DFT results

Task: estimate the r2SCAN+rVV10 result for KRuP (P4/nmm).
Answer: net magnetization 0.0 μB per atom

Task: estimate the DFT (r2SCAN) result for magnesium germanium nitride (I-42d).
Answer: net magnetization 0.0 μB per atom

Q: What does DFT (r2SCAN) give for Fe3Ru (P-6m2)?
A: The net magnetization is 0.0 μB per atom.

Task: estimate the DFT (r2SCAN) result for Hf3MoZn2 (Cmmm).
Answer: net magnetization 0.0 μB per atom

Task: estimate the DFT (r2SCAN) result for Li4CdO3 (R-3m).
Answer: net magnetization 0.0 μB per atom

Task: estimate the DFT (r2SCAN) result for PdAsS (P213).
Answer: net magnetization 0.0 μB per atom

Q: What does DFT (r2SCAN) give for NaSnF5 (C2/c)?
A: The net magnetization is 0.0 μB per atom.

Q: What does r2SCAN+U give for Sr2MnZrO6 (I4/m)?
A: The net magnetization is 0.0 μB per atom.

Task: estimate the DFT (r2SCAN) result for FePt2N (P4/nmm).
Answer: net magnetization 0.0 μB per atom

Task: estimate the DFT (r2SCAN) result for Ca2Pd4Ge3 (Cmce).
Answer: net magnetization 0.0 μB per atom

Task: estimate the DFT (r2SCAN) result for MgO2 (Pa-3).
Answer: net magnetization 0.0 μB per atom

Task: estimate the DFT (r2SCAN) result for Cs2NaTlF6 (Fm-3m).
Answer: net magnetization 0.0 μB per atom

Task: estimate the DFT (r2SCAN) result for BiInS2 (Cmcm).
Answer: net magnetization 0.0 μB per atom

Task: estimate the rev-vdW-DF2 result for Si2Se (Pmmn).
Answer: net magnetization 0.0 μB per atom

Task: estimate the hybrid DFT (HSE06) result for scheelite strontium tungsten oxide.
Answer: net magnetization 0.0 μB per atom

Q: What does r2SCAN+U give for TbRhO3 (Pnma) (remark: 4f moments left out)?
A: The net magnetization is 0.0 μB per atom.

Q: What does rev-vdW-DF2 give for PtSe (R-3m)?
A: The net magnetization is 0.0 μB per atom.

Q: What does DFT (r2SCAN) give for Zr5Ga2C3 (R-3m)?
A: The net magnetization is 0.0 μB per atom.

Q: What does DFT (r2SCAN) give for MnGa2 (P4/mmm)?
A: The net magnetization is 0.0 μB per atom.

Task: estimate the r2SCAN+U result for sarcopside Fe3(PO4)2 (P21/c) (remark: the magnetic order is undecided).
Answer: net magnetization 0.3 μB per atom

Task: estimate the r2SCAN+rVV10 result for NaBS2 (R-3c).
Answer: net magnetization 0.0 μB per atom

Task: estimate the DFT (r2SCAN) result for Fe5Al6 (I4/mmm).
Answer: net magnetization 0.0 μB per atom

Q: What does DFT (r2SCAN) give for LuSc3Mn4Si4 (Pm)?
A: The net magnetization is 0.0 μB per atom.

Task: estimate the hybrid DFT (HSE06) result for SrFeSbO5 (C2/c).
Answer: net magnetization 0.0 μB per atom